SOCl2 adsorbed on hydroxylated m-ZrO2(-111), 4.5 bridging OH nm⁻², coverage 0.75 per nm², intact
functional: r2SCAN+rVV10
remark: at best metastable, as a reacted form is lower in r2SCAN+rVV10
distortion energy of the surface on adsorption: 0.12 eV
deformation energy of the adsorbate: 0.09 eV
adsorbate-surface interaction energy relative to the deformed fragments: -1.18 eV
ΔE_c,nl on adsorption (nonlocal dispersion term): -0.36 eV
change in zero-point energy upon adsorption: 0.03 eV
highest harmonic ν̃ of the adsorbate: 1158 cm^-1

Cl2 adsorbate on clean α-quartz SiO2(0001), siloxane-terminated, coverage 0.70 per nm², intact
functional: r2SCAN+rVV10
distortion energy of the surface on adsorption: 0.00 eV
deformation energy of the adsorbate: 0.00 eV
adsorbate-surface interaction energy relative to the deformed fragments: -0.20 eV
ΔE_c,nl on adsorption (nonlocal dispersion term): -0.14 eV
change in zero-point energy upon adsorption: 0.01 eV
highest harmonic ν̃ of the adsorbate: 555 cm^-1

Si(nPr)Cl3 adsorbed on amorphous Si3N4 with 4.3 NH2 and 4.3 NH per nm², coverage 0.86 per nm², intact
functional: r2SCAN+rVV10
remark: one small patch, and a learned potential made the glass; the surface is metastable, as it has a lower form
distortion energy of the surface on adsorption: 0.01 eV
deformation energy of the adsorbate: 0.01 eV
adsorbate-surface interaction energy relative to the deformed fragments: -0.69 eV
ΔE_c,nl on adsorption (nonlocal dispersion term): -0.43 eV

BF3 adsorbed on Ru(0001), with a full layer of H in fcc hollows, coverage 0.99 per nm², intact
functional: r2SCAN+rVV10
distortion energy of the surface on adsorption: 0.00 eV
deformation energy of the adsorbate: 0.00 eV
adsorbate-surface interaction energy relative to the deformed fragments: -0.26 eV
ΔE_c,nl on adsorption (nonlocal dispersion term): -0.18 eV
change in zero-point energy upon adsorption: 0.01 eV
highest harmonic ν̃ of the adsorbate: 1443 cm^-1

H2O2/α-Al2O3(0001) adsorption system, bare surface, coverage 0.73 per nm², intact
functional: r2SCAN+rVV10
distortion energy of the surface on adsorption: 0.22 eV
deformation energy of the adsorbate: 0.07 eV
adsorbate-surface interaction energy relative to the deformed fragments: -1.89 eV
ΔE_c,nl on adsorption (nonlocal dispersion term): -0.16 eV
change in zero-point energy upon adsorption: 0.08 eV
highest harmonic ν̃ of the adsorbate: 3624 cm^-1

MeCHO adsorbed on TiN(111), with a full layer of O in the places of the next N, and H on one O in three, coverage 1.08 per nm², intact
functional: r2SCAN+rVV10
remark: an idealized termination
distortion energy of the surface on adsorption: 0.05 eV
deformation energy of the adsorbate: 0.01 eV
adsorbate-surface interaction energy relative to the deformed fragments: -0.69 eV
ΔE_c,nl on adsorption (nonlocal dispersion term): -0.22 eV

PH3 adsorbed on bare monoclinic HfO2(-111), coverage 0.76 per nm², intact
functional: r2SCAN+rVV10
distortion energy of the surface on adsorption: 0.09 eV
deformation energy of the adsorbate: 0.06 eV
adsorbate-surface interaction energy relative to the deformed fragments: -0.92 eV
ΔE_c,nl on adsorption (nonlocal dispersion term): -0.18 eV
change in zero-point energy upon adsorption: 0.07 eV
highest harmonic ν̃ of the adsorbate: 2467 cm^-1

Pt(MeCp)Me3 adsorbed on Si0.5Ge0.5(100), with OH on each dimer's Si and H on its Ge, on alternate sides of the row, coverage 0.82 per nm², intact
functional: r2SCAN+rVV10
remark: one random arrangement of the alloy
distortion energy of the surface on adsorption: 0.07 eV
deformation energy of the adsorbate: 0.03 eV
adsorbate-surface interaction energy relative to the deformed fragments: -0.87 eV
ΔE_c,nl on adsorption (nonlocal dispersion term): -0.44 eV

(benzene)(1,3-cyclohexadiene)ruthenium adsorbed on bare Cu2O(111), coverage 0.81 per nm², intact
functional: r2SCAN+rVV10
remark: partly dissociated, with a bond stretched by over 18%
distortion energy of the surface on adsorption: 0.90 eV
deformation energy of the adsorbate: 2.71 eV
adsorbate-surface interaction energy relative to the deformed fragments: -5.13 eV
ΔE_c,nl on adsorption (nonlocal dispersion term): -0.87 eV

Cr(CO)6 on a Si(100)-(2×1) slab whose dimers each hold one OH and one H, with all OH on the same side of the row, coverage 0.85 per nm², intact
functional: r2SCAN+rVV10
remark: the clean slab may have lower forms
distortion energy of the surface on adsorption: 0.02 eV
deformation energy of the adsorbate: 0.01 eV
adsorbate-surface interaction energy relative to the deformed fragments: -0.53 eV
ΔE_c,nl on adsorption (nonlocal dispersion term): -0.36 eV

clean p(2×2) Ge(100) with tilted (buckled) surface dimers and adsorbed WCl5, coverage 0.78 per nm², intact
functional: r2SCAN+rVV10
remark: the gap nearly closes, so it's sensitive to the cell and method
distortion energy of the surface on adsorption: 0.65 eV
deformation energy of the adsorbate: 1.86 eV
adsorbate-surface interaction energy relative to the deformed fragments: -4.74 eV
ΔE_c,nl on adsorption (nonlocal dispersion term): -0.49 eV
change in zero-point energy upon adsorption: 0.01 eV
highest harmonic ν̃ of the adsorbate: 380 cm^-1

WCl5 adsorbed on bare cubic TaN(100), distorted, coverage 0.65 per nm², intact
functional: r2SCAN+rVV10
remark: the program warned about an electronic state; the thin slab distorts; the surface is metastable, as it has a lower form
distortion energy of the surface on adsorption: 1.83 eV
deformation energy of the adsorbate: 3.02 eV
adsorbate-surface interaction energy relative to the deformed fragments: -12.08 eV
ΔE_c,nl on adsorption (nonlocal dispersion term): -0.86 eV
change in zero-point energy upon adsorption: 0.05 eV
highest harmonic ν̃ of the adsorbate: 335 cm^-1